DFT results

## indium aluminum antimonide InAlSb₂ [P-4m2, tetragonal], (001) biaxial strain, ε = -0.8%
MS0 results
E_strain: 0.907 meV atom⁻¹
mean biaxial stress (tension positive): -0.590 GPa

## Pt2Pd3 [I4/mmm], +0.5% biaxial strain in the (110) plane
EAM (force field) results
E_strain: 0.452 meV atom⁻¹
mean biaxial stress (tension positive): 0.971 GPa

## cesium rubidium magnesium hydride Cs₂RbMg₃H₉ [R-3m, rhombohedral], -3% uniaxial strain parallel to [11-20]
SevenNet-0 (machine-learned potential) results
E_strain: 1.442 meV atom⁻¹
uniaxial stress σ (positive in tension): -1.020 GPa

## KNaPb2Br6 [R3], +2.4% uniaxial strain along [1-100]
PBEsol results
E_strain: 0.767 meV atom⁻¹
uniaxial stress σ (positive in tension): 0.296 GPa

## hafnium ruthenium copper silicide HfRuCuSi₂ [I-4m2, tetragonal], (001) biaxial strain, ε = +1.5%
MACE-MPA-0 (machine-learned potential) results
E_strain: 4.230 meV atom⁻¹
mean biaxial stress (tension positive): 2.953 GPa

## chalcopyrite-type ZnSiP₂, (100) biaxial strain, ε = -1%
r²SCAN results
E_strain: 2.000 meV atom⁻¹
mean biaxial stress (tension positive): -1.652 GPa

## B20 RuGe [P213], -2% uniaxial strain along [001]
r²SCAN results
E_strain: 2.922 meV atom⁻¹
uniaxial stress σ (positive in tension): -3.373 GPa

## cesium magnesium hydride Cs₂MgH₄ [I4/mmm, tetragonal], (100) biaxial strain, ε = +2.4%
r²SCAN results
E_strain: 2.206 meV atom⁻¹
mean biaxial stress (tension positive): 0.710 GPa

## GeSi₅ [Imm2, orthorhombic], -2.25% uniaxial deformation along [010], cell otherwise fixed
r²SCAN results
E_strain: 6.465 meV atom⁻¹
uniaxial stress σ (positive in tension): -4.528 GPa

## MgCdZn3S5 [R3m], -1% biaxial strain in the (0001) plane
r²SCAN results
E_strain: 1.740 meV atom⁻¹
mean biaxial stress (tension positive): -1.329 GPa

## indium aluminum gallium selenide In₂AlGaSe₄ [P1, triclinic], (001) biaxial strain, ε = +0.8%
PET-MAD-S 1.6 (machine-learned potential) results
E_strain: 2.099 meV atom⁻¹
mean biaxial stress (tension positive): 0.495 GPa

## In₃AlNP₃ [Cm, monoclinic], +3.6% [100]/[010] shear strain
PET-MAD-S 1.6 (machine-learned potential) results
E_strain: 2.556 meV atom⁻¹
shear stress: 1.097 GPa

## InGa5P3Sb3 [P3m1], -2% biaxial strain in the (11-20) plane
PET-MAD-S 1.6 (machine-learned potential) results
E_strain: 7.960 meV atom⁻¹
mean biaxial stress (tension positive): -2.550 GPa

## Li2ScTlS2Se2 [P1], -0.75% uniaxial strain along [010]
r²SCAN results
E_strain: 0.084 meV atom⁻¹
uniaxial stress σ (positive in tension): -0.148 GPa

## rhodium gallium sulfide RhGaS [Pmn2₁, orthorhombic], +2% uniaxial strain parallel to [010]
rMS-RPBEl results
E_strain: 3.296 meV atom⁻¹
uniaxial stress σ (positive in tension): 3.249 GPa

## Ti-Ta-Nb compound TiTa₂Nb₃ [P4/mmm, tetragonal], -3% uniaxial strain parallel to [110]
CHGNet 0.3.0 (machine-learned potential) results
E_strain: 2.164 meV atom⁻¹
uniaxial stress σ (positive in tension): -1.462 GPa